With r²SCAN+rVV10, we obtain for the band of the Hf-O stretch of OH bonded to Hf (the highest in wavenumber of 3 such; one mode per cell) at the reacting site after the step O-Hf(C5H5)(OH)2* + H2O → O-Hf(OH)3* + CpH (earlier: HfCp(NMe2)3 binds at O-H and loses NMe2 as HNMe2, then H2O replaces the grafted group's NMe2 with OH, releasing HNMe2 (twice)) on (101)-oriented alpha-cristobalite SiO2 with 4.9 Q3 Si-OH surface sites per nm² (lateral cell size 1.6 nm²) (remark: not checked against measurements; the product may have lower forms; less sure, as it couples to atoms that were held) an IR band intensity per simulation cell (electric field along the surface normal) of 45 km/mol.